{"formula": "plutonium monosulfide (10-11)", "sg": "R-3m", "case": "terminated by half a plane of Pu over S", "xc": "r²SCAN", "tensile surface stress averaged over directions [N/m]": -0.1}
{"formula": "IrLa2Mg4Rh (010)", "sg": "Amm2", "case": "terminated by IrLa2Mg4Rh over IrLa2Mg4Rh", "xc": "r²SCAN", "tensile surface stress averaged over directions [N/m]": 0.8}
{"formula": "V4Al23", "sg": "P63/mmc", "case": "(10-10) surface, ending in V over 4 Al and 2 Al", "xc": "r²SCAN", "tensile surface stress averaged over directions [N/m]": 2.0}
{"formula": "Ba2IrO6Sr (20-1)", "sg": "C2/m", "case": "terminated by half a plane of Sr over BaO2", "xc": "r²SCAN", "tensile surface stress averaged over directions [N/m]": 1.7}
{"formula": "BaGaPt (100)", "sg": "P213", "case": "terminated by BaGa over Pt", "xc": "r²SCAN", "tensile surface stress averaged over directions [N/m]": 0.6}
{"formula": "LaRhGe2", "sg": "Cmcm", "case": "(131) surface, ending in Rh over Ge", "xc": "r²SCAN", "tensile surface stress averaged over directions [N/m]": 0.9}
{"formula": "GdH2NO5 (100)", "sg": "P21", "case": "terminated by 2 O over H", "xc": "r2SCAN+rVV10", "tensile surface stress averaged over directions [N/m]": 1.0}
{"formula": "NbPdZr2 (101)", "sg": "P4/mmm", "case": "terminated by half a plane of Nb over Zr", "xc": "r²SCAN", "tensile surface stress averaged over directions [N/m]": 1.2}
{"formula": "C4H16I4N2O2Pb (001)", "sg": "P21/c", "case": "terminated by H over HI", "xc": "r2SCAN+rVV10", "tensile surface stress averaged over directions [N/m]": 0.0}
{"formula": "B2Rh3Y (11-21)", "sg": "P6/mmm", "case": "terminated by half a plane of Rh over YRh2B2", "xc": "r²SCAN", "tensile surface stress averaged over directions [N/m]": 2.4}
{"formula": "Ba9In4 (100)", "sg": "I4/m", "case": "terminated by half a plane of Ba over In", "xc": "r²SCAN", "tensile surface stress averaged over directions [N/m]": 0.2}
{"formula": "PdSn (001)", "sg": "Pnma", "case": "terminated by Sn over Pd", "xc": "r²SCAN", "tensile surface stress averaged over directions [N/m]": -0.3}
{"formula": "Ag4Ca3Ge4 (114)", "sg": "Immm", "case": "terminated by Ag over Ge", "xc": "r²SCAN", "tensile surface stress averaged over directions [N/m]": 0.4}
{"formula": "Heusler MnRu2Si (111)", "case": "terminated by half a plane of Si over Ru", "xc": "r²SCAN", "tensile surface stress averaged over directions [N/m]": 0.6}
{"formula": "YZnGa", "sg": "P63/mmc", "case": "(10-10) surface, ending in half a plane of Y over ZnGa", "xc": "r²SCAN", "tensile surface stress averaged over directions [N/m]": 0.4}
{"formula": "demartinite (potassium hexafluorosilicate)", "case": "(10-10) face, terminated by half a plane of K over F", "xc": "r²SCAN", "tensile surface stress averaged over directions [N/m]": -0.3}
{"formula": "AgCu7 (001)", "sg": "Pmmm", "case": "terminated by half a plane of Ag over Cu", "xc": "r²SCAN", "tensile surface stress averaged over directions [N/m]": 1.8}
{"formula": "neptunium dihydride (110)", "sg": "Fm-3m", "case": "terminated by NpH2 over NpH2", "xc": "r²SCAN", "tensile surface stress averaged over directions [N/m]": 0.2}
{"formula": "ScTe", "sg": "P63/mmc", "case": "(0001) surface, ending in half a plane of Te over Sc", "xc": "r²SCAN", "tensile surface stress averaged over directions [N/m]": 0.1}
{"formula": "Ag2S3Si (001)", "sg": "P21/c", "case": "terminated by half a plane of Ag over 2 S, Ag, S, 2 Si, S, Ag, 2 S and 2 Ag", "xc": "r²SCAN", "tensile surface stress averaged over directions [N/m]": -0.3}
{"formula": "CaLaMg", "sg": "P4/nmm", "case": "(100) surface, ending in CaLaMg over CaLaMg", "xc": "r²SCAN", "tensile surface stress averaged over directions [N/m]": 0.7}
{"formula": "S3Tl4 (100)", "sg": "P21/c", "case": "terminated by S over 2 Tl", "xc": "r2SCAN+rVV10", "tensile surface stress averaged over directions [N/m]": 0.5}
{"formula": "YAuIn", "sg": "P-62m", "case": "(10-10) surface, ending in half a plane of YAuIn over In", "xc": "r²SCAN", "tensile surface stress averaged over directions [N/m]": 1.1}
{"formula": "C40 molybdenum disilicide (10-10)", "case": "terminated by half a plane of Mo over 2 Si", "xc": "r²SCAN", "tensile surface stress averaged over directions [N/m]": 2.2}